Simulation summary

## TlZr₂TaO₈ [Cmmm]
r²SCAN + SOC results
spin-orbit-induced spin splitting in the valence band: 0.00 meV
coefficient α of the SOC-induced valence-band spin splitting: 0.00 eV Å
conduction band spin-splitting energy: 0.00 meV
CB spin-splitting coefficient α: 0.00 eV Å